Al adatom on Rh(111) precovered with 11.9 Al atoms per nm², simulation cell of 1.01 nm² in the surface plane by rev-vdW-DF2 (remark: the surface itself rearranges; the layer rearranges into a higher form than its reference, and a lower one may exist; the search may have missed a lower arrangement of the layer) -> shortest bond from adsorbate Al to surface Rh 2.48 Å, shortest bond from adsorbate Al to surface Al 2.70 Å
Si3≡Si• dangling bond near the SiO₂/Si(001) interface, model 3, 0.8 Å into the Si from interface 2, total charge 0, reaction: Si• + H2O → Si-OH + H by LC-ωPBE + transition-state theory with a kT/h prefactor (remark: one path at one site in one model; the bonds that change differ from those named; the released atom ends up bonded, not free; the reactants have a lower arrangement; not checked against measurements) -> log10 of the zero-point-corrected forward rate per second (at 125 °C) 4.1, log10 of the zero-point-corrected forward rate per second (at 400 °C) 8.0
HfO₂/SiO₂ on s-Si₀.₇₅Ge₀.₂₅(001) (pseudomorphic to Si), Si atom (bonded to 2 Si at 2.32 to 2.34 Å and 1 Ge at 2.36 Å; 2.9 Å from the defect's centre; 4.7 Å into the Si0.75Ge0.25 from the Si0.75Ge0.25/SiO2 interface at the channel's upper face) at a Si vacancy with added 3 H (charge +1; 2.9 Å into the Si0.75Ge0.25 from the Si0.75Ge0.25/SiO2 interface at the channel's upper face) in a stack by DFT-HSE06 (remark: one small model of the interface; the alloy is an ordered stand-in) -> intrinsic-atomic-orbital (IAO) charge of Si (ground state) 0.18 e
6-atom Mg cluster on Ru(0001) covered by a full monolayer of H in fcc hollow sites, minimum-energy piled-up or vertical arrangement by r²SCAN+rVV10 -> shortest Mg-Mg distance within the cluster 2.97 Å, shortest distance to a surface H atom 1.98 Å, net Hirshfeld spin moment on the cluster 0.0 μB, adhesion energy against the free cluster frozen in this shape (positive if bound) 8.71 eV
fluorinated wurtzite ZnO(10-10) with 11.9 F per nm², surface Zn atom (bonded to 2 F and O, and to Cl of the adsorbate; 1.2 Å below the adsorbate-free surface's top heavy atom) beside reacted SiMe3Cl (split into C3H9Si (on F) and Cl (on Zn)), at a coverage of 0.75/nm² by HSE06 ΔSCF on r²SCAN+rVV10 geometries (remark: its lab check passed, but had no case like this; the surface is metastable, as it has a lower form; its calibration, in a metal, may not carry over; other products may be lower) -> core-level Zn 2p3/2 binding energy (from the vacuum level of the adsorbate-free surface, calibrated to one measured line) 1028.91 eV
the aqueous cleavage of the Si-O bond of Si(OH)F2-OSiH3 (a cluster model of SiO2) by acid hydrolysis with H3O⁺, 6 further explicit waters, etchant at 1 mol/L, associative path by ωB97M-V/C-PCM//B3LYP-D4 (remark: this method missed its lab check; probably too high, as the hydronium must stay beside the bond) -> Gibbs energy of the reactant complex relative to the separated reactants (25 °C) 30.7 kJ/mol, Gibbs energy of the first transition state relative to the separated reactants (Si-O forms, 25 °C) 55.5 kJ/mol, Gibbs energy of the first intermediate relative to the separated reactants (adduct, 25 °C) 44.8 kJ/mol, Gibbs energy of the second transition state relative to the separated reactants (H transfer, 25 °C) 60.1 kJ/mol, Gibbs energy of the second intermediate relative to the separated reactants (adduct, 25 °C) 54.3 kJ/mol, Gibbs energy of the third transition state relative to the separated reactants (H transfer, 25 °C) 80.7 kJ/mol
a-Ga-Zn-O (cation ratio Ga:Zn = 1:5), O atom (bonded to 2 Ga and 1 Zn; 3.52 Å from the defect) at an O vacancy holding one H (charge +1; as H on metal; the missing O was bonded to 1 Ga and 3 Zn; nearest metals Ga at 1.8 Å, Zn at 2.1 Å, Zn at 2.6 Å, Zn at 2.8 Å and Ga at 3.2 Å) by DFT-r2SCAN (remark: such values missed their lab check; a learned potential made the glass) -> quadrupole coupling C_Q of ¹⁷O 5.54 MHz, field-gradient asymmetry η 0.66
clean InAs(001) with the β2(2×4) reconstruction, reaction Sb(CH3)3(g) → Sb(CH3)2* + CH3* (dissociative adsorption) at the two atoms of one dimer (bare As and bare As), top dimer, 2.96 nm² surface cell by HSE06-D3(BJ)//r²SCAN+rVV10 (remark: not checked against measurements; the adsorbed state is at another site) -> adsorption energy before reaction (negative if bound) -1.38 eV